DFT results

Within HSE, a neutral boron-on-nickel antisite (B_Ni) in Ni₆BSn₂ (space group Fm3̄m) (supercell size: 36 atoms, reference: pure elements) (remark: doubtful: it includes the strain energy of another functional's geometry) is found to have an E_f of 1.34 eV.